First-principles data

We ran r²SCAN+rVV10//rev-vdW-DF2 on the reaction Ir(MeCp)(chd)* + O* → Ir(cyclo[CH2CHCHCHCHCH])(MeCp)* + OH* on Ir(211) precovered with 7.7 O per nm² (1.82 nm² cell, chd: 1,3-cyclohexadiene) (remark: the same calculation in rev-vdW-DF2 missed its lab check on clean surfaces' barriers; the barrier may be far too high, as the path may not begin at the reactant's lowest pose; it binds differently on the clean surface; the clean surface's cell may differ in width) and found that its transition-state energy relative to that on the clean surface, both referenced to the gas phase is 3.20 eV.
We ran rev-vdW-DF2 on the reaction Ru(dmpd)2* → Ru(CH3C(CH2)CHC(CH2)CH2)(dmpd)* + H* on Ru(10-15) precovered with 11.8 H per nm² (1.69 nm² cell, dmpd: 2,4-dimethylpentadienyl) (remark: this method missed its lab check on clean surfaces' barriers; it binds differently on the clean surface) and found that its transition-state energy relative to that on the clean surface, both referenced to the gas phase is 2.42 eV.
When the bond-breaking step CH3CH(CH3)OH* → CH3CH(CH2)OH* + H* on chlorine-precovered rhodium (111), 6.0 Cl nm⁻² (slab area 1.01 × 10⁻¹⁴ cm² per cell) is calculated with RPBE//rev-vdW-DF2, the transition-state energy relative to that on the clean surface, both referenced to the gas phase is 0.38 eV.
When the reaction CH3CH2OH* → CH2CH2OH* + H* on Mo(110) precovered with 2.9 (CH3)3CN per nm² (1.75 nm² cell) is calculated with RPBE//rev-vdW-DF2 (remark: the clean surface's cell may differ in width), the transition-state energy relative to that on the clean surface, both referenced to the gas phase is 1.16 eV.